First-principles data

When C8H24MnN2Se10Sn4 in No. 82 is calculated with r²SCAN+rVV10, the Néel transition temperature is 0.72 K, the MFA critical temperature Tc is 2.1 K, the Weiss constant θ is -6.0 K and the magnon energy bandwidth is 0.42 meV.
When BiSSeTl in No. 160 is calculated with r²SCAN+rVV10, the zz component of the Tl electric-field-gradient tensor in its principal axis system is -6.37 ×10²¹ V/m², the Tl quadrupolar asymmetry parameter ηQ is 0.00, the zz component of the Bi electric-field-gradient tensor in its principal axis system is 0.65 ×10²¹ V/m², the Bi quadrupolar asymmetry parameter ηQ is 0.00, the magnitude of CQ(Bi) is 6.63 MHz and the highest-frequency Bi NQR line is 1.11 MHz.
When As4HfPd4Zr2 in No. 6 is calculated with r²SCAN, the 5d-projected local density of states at the Fermi level per eV per hafnium atom is 0.18, the 4d-projected local density of states at the Fermi level per eV per zirconium atom is 0.17, the 4d-projected local density of states at the Fermi level per eV per palladium atom is 0.062, the 4s-projected local density of states at the Fermi level per eV per arsenic atom is 0.004 and the 4p-projected local density of states at the Fermi level per eV per arsenic atom is 0.060.
When Co2Ga3Hf3Rh in No. 189 is calculated with r²SCAN, the magnitude of CQ(Co) is 83.9 MHz, the highest-frequency Co NQR line is 18.0 MHz, the zz component of the Rh electric-field-gradient tensor in its principal axis system is 10.9 ×10²¹ V/m², the Rh quadrupolar asymmetry parameter ηQ is 0.00, the zz component of the Ga electric-field-gradient tensor in its principal axis system is 4.94 ×10²¹ V/m² and the Ga quadrupolar asymmetry parameter ηQ is 0.25.
We ran r²SCAN+rVV10 on Na2S4SbTl in No. 114 and found that its electron band mass is 1.60 m_e.
We ran r²SCAN on CoPd2Pt in No. 123 and found that its R at λ = 450 nm is 66 %, its R at λ = 550 nm is 70 %, its R at λ = 633 nm is 72 % and its R at λ = 650 nm is 72 %.
We ran r²SCAN on Ca2Ge4PtZn3 in No. 115 and found that its λ at the reflectance dip is 490 nm and its R at the reflectance dip is 48 %.
When Ag8SeF6 in R-3 is calculated with r²SCAN, the enthalpy of formation is -0.96 eV per atom.
When BaCs2O12Os3 in No. 166 is calculated with r²SCAN, the density of states at the Fermi level is 0.13 per eV per atom.
We ran r²SCAN on Al4Ca2Ga3Pd in No. 115 and found that its imaginary part of the dielectric constant due to interband transitions at 3 eV is 21 and its imaginary part of the dielectric constant due to interband transitions at 5 eV is 5.9.
When Ti10BSb6 in P-31m is calculated with r²SCAN, the zz component of the B electric-field-gradient tensor in its principal axis system is -0.29 ×10²¹ V/m², the B quadrupolar asymmetry parameter ηQ is 0.00, the magnitude of CQ(B) is 0.280 MHz, the highest-frequency B NQR line is 0.140 MHz, the zz component of the Sb electric-field-gradient tensor in its principal axis system is -14.0 ×10²¹ V/m² and the Sb quadrupolar asymmetry parameter ηQ is 0.86.
When Co4Y3 in No. 71 is calculated with r²SCAN, the d(log moment)/d(log volume) is 1.08 and the bulk modulus B is 84.5 GPa.
We ran r²SCAN on CoHf3Se6 in No. 148 and found that its ⟨V_Bader⟩(Co) is 12.4 Å^3, its ⟨V_Bader⟩(Hf) is 13.3 Å^3 and its ⟨V_Bader⟩(Se) is 28.1 Å^3.
When BaIrO6Sr2 in No. 14 is calculated with r²SCAN, the effective electron mass in the b direction is 3.0 m_e, the conduction-band effective mass at 7° from the c axis is 5.6 m_e and the conduction-band effective mass 7° off the bc-plane normal is 17 m_e.
We ran r²SCAN shifted to the HSE06 gap on Ag2Cu2O6Te in No. 12 and found that its calculated energy difference ΔE (absorption onset minus band gap) is 0.15 eV, its optical absorption edge at 10 μm⁻¹ (direct transitions only) is 2.74 eV, its 589 nm absorption coefficient due to k-conserving transitions is 0.00 per μm and its maximum theoretical PV efficiency for a 0.5-micrometer-thick absorber (direct absorption only) is 12.5 %.
When Br6MgNaSc in No. 163 is calculated with r²SCAN+rVV10, the electron band mass is 11.00 m_e.